DFT results

Formula & Case & Method & Vacuum work function [eV] \\
\hline
Sc₂Sb & (101)-oriented slab, ~7 Å thick, outermost Sc replaced by Y & r2SCAN & 3.10 \\
TaNi₂Al & (110)-oriented slab, ~13 Å thick, outermost Ni replaced by Pt & HSE06 & 4.61 \\